WSi2 (space group I4/mmm), P migration by the interstitial mechanism, on the way P takes a site of Si and pushes that atom out, in the fastest direction, along [001] / r2SCAN+rVV10 + harmonic transition-state theory on rescaled r2SCAN geometries and vibrations (remark: not checked against measurements; most of the impurity would be trapped at vacancies, so a measured diffusivity would be lower; reaching this path from the most stable site may cost more) / log₁₀[D(100 °C)/(m² s⁻¹)]: -22.8 / log₁₀[D(400 °C)/(m² s⁻¹)]: -15.4 / log₁₀[D(800 °C)/(m² s⁻¹)]: -11.8 / Arrhenius activation energy E<sub>a</sub> of diffusion at 400 °C: 1.25 eV / log10 of the diffusion pre-exponential factor D<sub>0</sub> (m²/s) at 400 °C: -6.0